DFT results

[BEEF-vdW on rev-vdW-DF2 geometries] clean titanium (0001) surface, ordered monolayer of the amine C6H7N (R-NH2 → RNH2*, R = phenyl), 2-molecule cell, 4.49 molecules/nm² (remark: not checked against measurements; r2SCAN+rVV10's magnetism here may be an artefact; not every molecule is bonded to the surface; a ring has leant over, and binds through its carbons; without spin, though the layer may be magnetic): SAM formation energy per molecule vs the unfunctionalized surface and gas-phase precursor (negative if exothermic) = -1.53 eV
[r2SCAN] Cu replacing Ni at the coincidence interface between NiAl(110) and Ru(0001), A = 0.93 nm² per solute, coincidence lattice of 8:15 surface meshes, azimuthal rotation 30°, Ru strained by -0.2% and -2.2% (remark: this method missed its lab check; an idealized interface, with no sites tried inside the Ru; the conductor would break within itself first): free-surface minus interface segregation energy per solute atom (Rice-Wang, negative = embrittling), with the solute on the Ru fracture surface = 1.28 eV, change in work of separation per unit area (solute on the Ru fracture surface) = 0.22 J m⁻²
[harmonic transition-state theory on optB88-vdW//rev-vdW-DF2] SiBrCl* → SiBr* + Cl* on the Mo/Si-terminated (110) surface of tetragonal MoSi2 (remark: the same calculation in rev-vdW-DF2 missed its lab check on barriers; the saddle is mainly another motion than the bond's breaking): log10 kf(200 °C) in s⁻¹ = 10.4, log10 kf(300 °C) in s⁻¹ = 10.8, log10 kf(400 °C) in s⁻¹ = 11.0, common logarithm of the rate constant of the back reaction in s⁻¹ per site, at 300 °C and unit coverages = 7.5
[PBEsol ΔSCF on HSE06 geometries] Si3N4 on polar Al0.25Ga0.75N surfaces, N atom (bonded to 1 Al at 1.82 Å and 2 Ga at 1.85 to 1.87 Å; 3.6 Å from the defect's centre; 0.9 Å into the Al0.25Ga0.75N from the interface at the N face (000-1) of Al0.25Ga0.75N) at an N vacancy (charge +1; 2.3 Å into the amorphous Si3N4 from the interface at the N face (000-1) of Al0.25Ga0.75N) in a stack (remark: atoms' shifts narrowly missed their lab check; one small model of the interface; includes a wider rearrangement of the stack; a bond of the stack has broken; a lower structure may be missing): change in the same atom's N 1s binding energy on introducing the defect = -2.09 eV, initial-state term of ΔEB(N 1s) relative to the same atom in the defect-free model = -1.56 eV, N 1s ΔBE, final-state part (with defect minus without, same atom) = -0.53 eV